Simulation summary

With r2SCAN meta-GGA, we obtain for Al substituting for Ni at the Σ3 (112)[1-10] symmetric tilt grain boundary in CsCl-type NiAl (substituting on the most compressed Ni site, one antisite atom per 0.80 nm²) (remark: not checked against measurements) a segregation energy from substitutional solution in the NiAl bulk (negative when the solute is bound) of 0.15 eV.